Computed values

When Ru2Ge3 (ruthenium germanide) (space group Pbcn, #60) is calculated with r2SCAN, the electron density of states mass is 3.0 m_e, the effective density of conduction states at 300 K is 1.3e+20 per cm³, the distance to the next conduction band is 0.00 eV, the hole mass is 0.26 m_e, the hole density of states mass is 0.29 m_e and the effective density of valence states at 300 K is 3.9e+18 per cm³.
We ran r2SCAN on CsNaH2 (cesium sodium hydride) (space group P4/nmm, #129) and found that its electron density of states mass is 1.3 m_e, its effective density of conduction states at 300 K is 3.6e+19 per cm³, its distance to the next conduction band is 0.00 eV, its hole mass is 1.5 m_e, its hole density of states mass is 2.7 m_e and its effective density of valence states at 300 K is 1.1e+20 per cm³.
We ran r2SCAN on Na3AsF6 (space group P21/c) and found that its electron density of states mass is 2.8 m_e, its effective density of conduction states at 300 K is 1.2e+20 per cm³, its distance to the next conduction band is 0.00 eV, its hole mass is 14 m_e, its hole density of states mass is 22 m_e and its effective density of valence states at 300 K is 2.5e+21 per cm³.
We ran r2SCAN+rVV10 on K2RaSnTe4 (potassium radium tin telluride) (space group I-42m, #121) and found that its electron density of states mass is 0.39 m_e, its effective density of conduction states at 300 K is 6.1e+18 per cm³, its distance to the next conduction band is 1.70 eV, its hole mass is 0.94 m_e, its hole density of states mass is 1.2 m_e and its effective density of valence states at 300 K is 3.1e+19 per cm³.
We ran r2SCAN on CsCaYF6 (cesium calcium yttrium fluoride) (space group Imma, #74) and found that its electron density of states mass is 0.59 m_e, its effective density of conduction states at 300 K is 1.1e+19 per cm³, its distance to the next conduction band is 1.49 eV, its hole mass is 15 m_e, its hole density of states mass is 17 m_e and its effective density of valence states at 300 K is 1.8e+21 per cm³.
We ran r2SCAN+rVV10 on Cs1 O1 Rb1 S1 Se1 Si1 (space group C2/m, #12) and found that its electron density of states mass is 0.39 m_e, its effective density of conduction states at 300 K is 6e+18 per cm³, its distance to the next conduction band is 1.06 eV, its hole mass is 7.5 m_e, its hole density of states mass is 12 m_e and its effective density of valence states at 300 K is 1e+21 per cm³.
When defect chalcopyrite MnGa2S4 is calculated with r2SCAN, the electron density of states mass is 2.6 m_e, the effective density of conduction states at 300 K is 1e+20 per cm³, the distance to the next conduction band of its spin is 0.08 eV, the hole mass is 2.6 m_e, the hole density of states mass is 3.8 m_e and the effective density of valence states at 300 K is 1.9e+20 per cm³.
When K6Cu2O5 (space group C2/m) is calculated with r2SCAN, the electron density of states mass is 14 m_e, the effective density of conduction states at 300 K is 1.4e+21 per cm³, the distance to the next conduction band of its spin is 0.00 eV, the hole mass is 3.8 m_e, the hole density of states mass is 10 m_e and the effective density of valence states at 300 K is 8.4e+20 per cm³.
We ran r2SCAN on CuAuS4 (copper gold sulfide) (space group P21/m, #11) and found that its electron density of states mass is 1.3 m_e, its effective density of conduction states at 300 K is 3.8e+19 per cm³, its distance to the next conduction band is 0.71 eV, its hole mass is 1.0 m_e, its hole density of states mass is 2.3 m_e and its effective density of valence states at 300 K is 8.8e+19 per cm³.
We ran r2SCAN+U on Sr2Cr2F10·H2O (space group Cmce, #64) and found that its electron density of states mass is 8.6 m_e, its effective density of conduction states at 300 K is 6.3e+20 per cm³, its distance to the next conduction band of its spin is 0.00 eV, its hole density of states mass is 32 m_e, its effective density of valence states at 300 K is 4.5e+21 per cm³ and its distance to the next valence band of its spin is 0.00 eV.
We ran r2SCAN on Na2UO4 (sodium uranium oxide) (space group Cmmm, #65) and found that its electron density of states mass is 21 m_e, its effective density of conduction states at 300 K is 2.5e+21 per cm³, its distance to the next conduction band is 0.17 eV, its hole mass is 5.3 m_e, its hole density of states mass is 5.4 m_e and its effective density of valence states at 300 K is 3.1e+20 per cm³.
When Na3 O6 Sb1 Zn2 (space group C2/m, #12) is calculated with r2SCAN, the electron density of states mass is 0.34 m_e, the effective density of conduction states at 300 K is 5.1e+18 per cm³, the distance to the next conduction band is 3.82 eV, the hole mass is 3.4 m_e, the hole density of states mass is 9.7 m_e and the effective density of valence states at 300 K is 7.6e+20 per cm³.